Calculated properties

When rhombohedral ordered Sn0.5Ge2.5C (No. 160) (-0.75% biaxial strain parallel to (0001)) is calculated with PET-OMAD-S (machine-learned potential), the energy relative to the unstrained structure is 1.067 meV/atom and the mean in-plane stress (negative in compression) is -1.283 GPa.
When WPt5 (P-62m) (+3% uniaxial strain along [1-100]) is calculated with SevenNet-0 (machine-learned potential), the energy relative to the unstrained structure is 6.027 meV/atom and the uniaxial tensile stress (negative in compression) is 3.547 GPa.
When tetragonal Ca4ZnO5 (No. 79) (+5.4% shear deformation between [001] and [110]) is calculated with vdW-DF-cx, the energy relative to the unstrained structure is 8.671 meV/atom and the stress in shear is 3.976 GPa.
We ran r2SCAN+D3(BJ) on monoclinic NaLiCdO2 (No. 12) (+2.25% biaxial strain parallel to (001)) and found that its energy relative to the unstrained structure is 5.047 meV/atom and its mean in-plane stress (negative in compression) is 2.776 GPa.
When tetragonal BeZnTe2 (No. 115) (-0.75% uniaxial strain parallel to [001]) is calculated with WC, the energy relative to the unstrained structure is 0.286 meV/atom and the uniaxial tensile stress (negative in compression) is -0.424 GPa.
When zinc-blende magnesium telluride (+2.4% strain along the [110] axis, no transverse cell relaxation) is calculated with r2SCAN, the energy relative to the unstrained structure is 3.532 meV/atom and the uniaxial tensile stress (negative in compression) is 1.384 GPa.
When rhombohedral Pb2Cd2S3Se (No. 166) (+2.4% shear deformation between [1-100] and [0001]) is calculated with r2SCAN, the energy relative to the unstrained structure is 1.485 meV/atom and the stress in shear is 0.828 GPa.
When hexagonal perovskite barium nickelate (-3% strain along the [0001] axis, no transverse cell relaxation) is calculated with r2SCAN+rVV10, the energy relative to the unstrained structure is 10.98 meV/atom and the uniaxial tensile stress (negative in compression) is -9.280 GPa.
When PoTeSe4 (P2/m) (+5.4% shear strain between [100] and [010]) is calculated with LDA, the energy relative to the unstrained structure is 6.668 meV/atom and the stress in shear is 1.462 GPa.
When YScAlN3 (P3m1) (+0.8% uniaxial strain along [1-100]) is calculated with r2SCAN, the energy relative to the unstrained structure is 0.562 meV/atom and the uniaxial tensile stress (negative in compression) is 2.104 GPa.
When orthorhombic GeSiC (No. 44) (+3% uniaxial strain parallel to [100]) is calculated with HSE06, the energy relative to the unstrained structure is 10.64 meV/atom and the uniaxial tensile stress (negative in compression) is 7.862 GPa.
When rhombohedral LaAlO3 (R-3c) (+2.4% uniaxial strain along [1-100]) is calculated with r2SCAN, the energy relative to the unstrained structure is 5.872 meV/atom and the uniaxial tensile stress (negative in compression) is 7.288 GPa.
We ran r2SCAN on monoclinic dicopper tin trisulfide (+1% uniaxial strain parallel to [001]) and found that its energy relative to the unstrained structure is 0.497 meV/atom and its uniaxial tensile stress (negative in compression) is 0.805 GPa.
We ran rigid-ion Morse (force field) on orthorhombic ordered Mg0.25Zn0.75O (No. 65) (-2.4% uniaxial strain parallel to [100]) and found that its energy relative to the unstrained structure is 4.909 meV/atom and its uniaxial tensile stress (negative in compression) is -7.278 GPa.
We ran PET-OMat-S (machine-learned potential) on monoclinic Ga3AlPSb3 (No. 8) (-2% biaxial strain parallel to (010)) and found that its energy relative to the unstrained structure is 7.756 meV/atom and its mean in-plane stress (negative in compression) is -2.270 GPa.
We ran rVV10 on monoclinic TeS2 (tellurium disulfide) (No. 5) (+4.5% shear deformation between [001] and [010]) (remark: doubtful: it relaxed to a cell whose proportions differ from the given one's by over 8%) and found that its energy relative to the unstrained structure is 4.685 meV/atom and its stress in shear is 1.232 GPa.